Computed values

Crystal  Case  Functional  Remark  Result
the gas-phase dissociation ZrF4(SMe2)⁺ (in loosely held pieces) → ZrF4 + Me2S⁺  -  ωB97M-V//ωB97X-D3(BJ)  not checked against measurements  ΔE_diss(0 K) 0.29 eV
Si4O5N2 on Si(001)  Si dangling bond (backed by three Si, a model of the Pb1 centre) near the interface, 1.0 Å into the Si from interface 2, total charge -1, reaction: Si-H → bare Si + H in a nearby bond  HISS  one path at one site in one model; the products have a lower arrangement; a carrier stays in the bands, so the reacting atoms have another charge; the same calculation in HSE06 missed its lab check  activation energy of the reverse reaction 0.46 eV; E_FS − E_IS 2.29 eV
the gas-phase reaction Ru(acac)2(cod) + NH3 → Ru(NH2)(acac)(cod) + Hacac  acac: acetylacetonato, cod: 1,5-cyclooctadiene  PBE0-D3(BJ)  not checked against measurements  enthalpy of reaction at 298 K 115.7 kJ mol⁻¹; ΔS of reaction at T = 298 K and p = 1 bar 60 J/(mol K)
a free-standing (101) film of 8 cation layers cut from polar orthorhombic (Pca21) Hf0.5Zr0.5O2  polar axis c, Hf and Zr in alternate planes, at +3% biaxial strain, bare  PBEsol on r2SCAN+rVV10 geometries  not checked against measurements; it may have no barrier to the lower form; only metastable  vacuum level step across the film (positive-polarization side minus negative-polarization side) -0.97 eV
a single Mo adatom on W(100)  -  RPBE  the same calculation in r2SCAN+rVV10 missed its lab check on barriers  adatom migration barrier for hopping in the most favorable direction 1.838 eV; hopping barrier in the direction with the second-lowest diffusion barrier 2.186 eV; activation energy for adatom exchange with a surface atom 2.188 eV
otherwise H-covered Si(110)  reaction Ge2H6(g) → GeH3* + GeH3* (dissociative adsorption) at two top atoms that surface each other across a trough (bare Si and bare Si), 1.25 nm² cell  r2SCAN+rVV10  -  length of the shorter of the two newly formed Ge–Si bonds in the product 2.39 Å; length of the longer of the two newly formed Ge–Si bonds in the product 2.39 Å
gas-phase ion-pair dissociation e⁻ + TaCl4(NC4H8) → TaCl3(NC4H8)⁺ + Cl⁻ + e⁻  ligand: pyrrolidino  PBE0-D3(BJ)//ωB97X-D3(BJ)  not checked against measurements  thermochemical threshold at 0 K 6.59 eV
reaction AsCl2(g) + e⁻ → AsCl⁻(g) + Cl(g)  -  B2GP-PLYP-D3(BJ)//ωB97X-D3(BJ)  not checked against measurements  thermochemical threshold at 0 K 1.86 eV
reaction RhO(chd)* → Rh(chd)* + O* on Rh(111)  chd: 1,3-cyclohexadiene  RPBE//rev-vdW-DF2  this method puts whole depositions too far uphill  reaction energy relative to isolated adsorbed species, without coadsorbate interactions -0.41 eV
dissociative electron attachment to gas-phase PH2(vinyl) yielding C2H3⁻ and neutral PH2  -  PBE0-D3(BJ)//ωB97X-D3(BJ)  not checked against measurements  thermochemical threshold at 0 K 2.84 eV
gaseous IrO(OH)2⁺  singlet, cation of: dihydroxooxoiridium  r2SCAN-D4//ωB97X-D3(BJ)  -  singlet–triplet electronic energy gap (E_T − E_S) 0.23 eV
gas-phase ion-pair formation e⁻ + GeMeCl2 → GeCl2⁻ + CH3⁺ + e⁻  -  r2SCAN-D4//ωB97X-D3(BJ)  not checked against measurements  thermochemical threshold at 0 K 9.86 eV